When Pd8TeS (P-4, #81) is calculated with HSE12s, the computed band gap is 0.00 eV.
When B3As2Sb (I-4m2, #119) ((001)-plane biaxial strain: -1%) is calculated with DD-RSH-CAM, the computed band gap is 1.31 eV.
We ran HSE06+D3(BJ) on H4SnP2F2 (C2/m, #12) and found that its computed band gap is 2.14 eV.
We ran r2SCAN on Ti5In3 (Cmmm, #65) and found that its computed band gap is 0.00 eV.
When HgPbS2 (P-4m2) (at 1 GPa) is calculated with PBE0+SOC, the computed band gap is 1.76 eV.
We ran SG4 on FrK2F3 (P-3m1) (-1.2% uniaxial strain along [0001]) and found that its computed band gap is 5.28 eV.
When MgScAlO4 (Imma, #74) is calculated with DD-r2SCANH, the computed band gap is 7.35 eV.
When Al2NP (P3m1, #156) is calculated with HSE06, the computed band gap is 0.61 eV.
We ran vdW-DF2 on PtNi3 (R-3m) (+3% shear strain between [1-100] and [0001]) and found that its computed band gap is 0.00 eV.
We ran HSE06 on LaAgSi (I-4m2) and found that its computed band gap is 0.00 eV.
When PbO2 (β, P42/mnm) at ambient pressure is measured, the optical gap is 1.7 eV. When PbO2 (Pnnm, #58) (pressure: 4.5 GPa) is calculated with TASK, the computed band gap is 0.22 eV.
We ran r2SCAN on Hf3Rh6Zn2Ga (Immm) and found that its computed band gap is 0.00 eV.
When Cu4TiTe4 (I-42m, #121) is calculated with GLLB-SC, the computed band gap is 1.58 eV.
As measured, unstrained MgTiO3 (geikielite, R-3) has a band gap of 3.7 eV. We ran HSE06 on ilmenite-type MgTiO3 (uniaxial strain ∥ [1-100]: -3.6%, transverse dimensions constant) and found that its computed band gap is 5.27 eV.
We ran HSE06 on Pt5Ga (P-1) and found that its computed band gap is 0.00 eV.
When Al4NP3 (P-4m2, #115) is calculated with HSE06, the computed band gap is 1.84 eV.
We ran HSE06 on BaSr2PbSb2O (I4mm, #107) and found that its computed band gap is 1.14 eV.
We ran HSE06 on Pt2ZnB (Imma, #74) and found that its computed band gap is 0.00 eV.
We ran HSE06 on OsGa3 (P42/mnm) (at 9 GPa) and found that its computed band gap is 1.06 eV.
We ran r2SCAN on HgPtCl6 (C2/m, #12) (uniaxial strain ∥ [001]: +3%, transverse dimensions constant) and found that its computed band gap is 1.52 eV.
When Nb7Ta (I4/mmm, #139) is calculated with HSE06, the computed band gap is 0.00 eV.
When ZrPt2S2Se4 (P3m1, #156) (+4.5% [11-20]/[1-100] shear strain) is calculated with rev-vdW-DF2, the computed band gap is 0.00 eV.
We ran TASK on In2Si2O7 (C2/m, #12) and found that its computed band gap is 4.89 eV.
When Al8NP7 (P-4m2, #115) (pressure: 1.5 GPa) is calculated with HSE06, the computed band gap is 1.60 eV.